Simulation summary

Calculations on the Ta_Hf-Al_Hf complex in ferroelectric orthorhombic hafnium oxide (charge +1, spin 1/2, about C1 symmetry, nucleus: Hf with 7 O at 2.01 to 2.33 Å, 2.33 Å from the atom with the most spin) with r2SCAN on HSE06 geometries (remark: the electron may be partly the host's own; the isotropic part lacks core polarization) yield a Hf-177 isotropic HFCC of -8.12 MHz and a dipolar ¹⁷⁷Hf hyperfine coupling constant T (A∥ = a_iso + 2T) of -0.18 MHz.